DFT results

Within HSE06+D3(BJ), Hf$_3$SSe$_3$Te$_2$ in Cm (-1.6% isotropic strain within the (100) plane) is found to have a calculated band-gap energy of 0.28 eV.
Within HSE, Sn$_4$GeTe$_5$ in I4/mmm (uniaxially strained by +1.5% along [001]) is found to have a calculated band-gap energy of 0.31 eV.